DFT results

Crystal, System, Functional, Remark, Result
wurtzite GaN with In on 8.33% of the cation sites, "(0001) film at -2% biaxial strain, one quasi-random Ga44In4N48 cell, single domain", r2SCAN, not checked against measurements, elastic constant C11 377 GPa; elastic constant C12 160 GPa; elastic constant C13 105 GPa; elastic constant C33 420 GPa; elastic constant C44 88 GPa
polar orthorhombic (Pca21) Hf0.5Zr0.5O2 with Er on 18.8% of the cation sites and compensating vacancies on 4.69% of the O sites, "stress-free, one quasi-random Hf13Zr13Er6O61 cell, single domain, axis 1 the long one and 3 along the polarization as counted from fluorite", PBEsol, not checked against measurements; a more distorted form of the stress-free polar phase is lower, elastic constant C11 332 GPa; elastic constant C22 370 GPa; elastic constant C33 358 GPa; elastic constant C23 126 GPa; elastic constant C13 106 GPa; elastic constant C12 136 GPa
wurtzite AlN co-doped with Li (12.5% of cation sites) and Hf (25% of cation sites), "zero stress, single Al₃₀Hf₁₂Li₆N₄₈ SQS, monodomain state", LDA, not checked against measurements, elastic constant C11 277 GPa; elastic constant C12 140 GPa; elastic constant C13 128 GPa; elastic constant C33 140 GPa; elastic constant C44 105 GPa
wurtzite AlN co-doped with Ca (8.33% of cation sites) and Ti (8.33% of cation sites), "(0001) thin film under -1% biaxial strain, one quasirandom Al₄₀Ca₄Ti₄N₄₈ supercell, monodomain state", LDA, not checked against measurements, elastic constant C11 343 GPa; elastic constant C12 155 GPa; elastic constant C13 126 GPa; elastic constant C33 309 GPa; elastic constant C44 93 GPa
orthorhombic Pca2₁ Hf₀.₅Zr₀.₅O₂, "(101)-oriented film, ε = +2% (biaxial), one Hf₁₆Zr₁₆O₆₄ special quasirandom structure, monodomain, x1 along the long cell axis, x3 along P referenced to fluorite", PBEsol, not checked against measurements, elastic constant C11 318 GPa; elastic constant C22 383 GPa; elastic constant C33 368 GPa; elastic constant C23 117 GPa; elastic constant C13 91 GPa; elastic constant C12 109 GPa
wurtzite GaN with Lu on 16.7% of the cation sites, "(0001) film at +1% biaxial strain, one quasi-random Ga40Lu8N48 cell, single domain", r2SCAN, not checked against measurements, elastic constant C11 288 GPa; elastic constant C12 121 GPa; elastic constant C13 107 GPa; elastic constant C33 276 GPa; elastic constant C44 85 GPa
polar orthorhombic (Pca21) HfO₂ with Ce on 6.25% of the cation sites, "(001)-oriented film, ε = -3% (biaxial), one Hf₃₀Ce₂O₆₄ special quasirandom structure, monodomain, x1 along the long cell axis, x3 along P referenced to fluorite", r2SCAN, not checked against measurements, elastic constant C11 477 GPa; elastic constant C22 418 GPa; elastic constant C33 447 GPa; elastic constant C23 168 GPa; elastic constant C13 154 GPa; elastic constant C12 218 GPa
wurtzite AlN co-doped with Be (16.7% of cation sites) and Hf (16.7% of cation sites), "zero stress, single Al₃₂Be₈Hf₈N₄₈ SQS, monodomain state", r2SCAN+rVV10, not checked against measurements, elastic constant C11 313 GPa; elastic constant C12 140 GPa; elastic constant C13 131 GPa; elastic constant C33 269 GPa; elastic constant C44 110 GPa